Calculated properties

SnTa4C2P in P-6m2, no. 187
functional: PBEsol
stiffness matrix element C33: 328.0 GPa
stiffness matrix element C44: 129.7 GPa
isotropic Poisson ratio (VRH): 0.289
polycrystalline P-wave velocity: 5.204 km/s
v_t (polycrystal): 2.836 km/s
θ_D from elastic constants: 387.7 K

AlNaS2 in R3m, no. 160
functional: PBEsol
remark: without LO-TO splitting
ω_max(Γ): 444 1/cm

Zr2InScC4 in Cmmm, no. 65, on the lattice of ScInZr2N4
functional: r2SCAN
electron-phonon interaction constant lambda: 0.427
mean free path of electrons at room temperature: 6.159 nm

Al2V3Nb3 in I4mm, no. 107
functional: LDA
formation energy from the elements: -0.10 eV/atom

PdVGe in P-62m, no. 189
functional: MACE-MPA-0 (machine-learned potential)
remark: not the ground state; doubtful: it relaxed to a cell whose proportions differ from the given one's by over 8%; without LO-TO splitting
ω_max(Γ): 236 1/cm

IrNb5 in P2/m, no. 10
functional: rMS-RPBEl
calculated band gap: 0.00 eV

Ag3Au2 in C2/m, no. 12
functional: LDA
formation energy from the elements: -0.05 eV/atom

In2Ag2Se3S in Pm, no. 6, +1% uniaxial strain along [010]
functional: PET-OMat-S (machine-learned potential)
V/N: 28.4 Å³ per atom